Calculated properties

Ba₃Sr₃Ca₂ (Pmmm); r2SCAN; net moment: 0.0 μB/atom